Calculated properties

formula & space group & case & method & result \\
\hline
BiLaS & P4/nmm & biaxial ε_∥ = -2.4%, (001) plane & r²SCAN & lattice parameter a 4.194 Å; c lattice constant 9.234 Å; ρ 7.768 g/cm³; mean nearest-neighbor separation 2.927 Å; shortest Bi–neighbor distance in the first coordination shell 2.966 Å; longest Bi–neighbour distance in the first coordination sphere 2.966 Å \\
Cu7Sn3 & C2/m & uniaxial strain ∥ [001]: +1.5% & HSE06 & N(E) within ~0.2 eV of E_F 0.237 states/eV per atom \\
Al5Sc3 & Cmmm & - & PET-OMAD-S (machine-learned potential) & E_f -0.42 eV per atom \\
S4Sn3Zn & R-3m & - & PET-MAD-S 1.6 (machine-learned potential) & average volume per atom 22.3 A^3/atom \\